Simulation summary

Task: estimate the r2SCANh result for 15R-ZnS.
Answer: calculated band gap 3.4 eV
As measured, ZnS (phase not stated) has a band gap of 3.6 eV (300 K).

Q: What does r2SCAN+U give for pyrophanite (MnTiO3) in R-3?
A: The calculated band gap is 2.6 eV.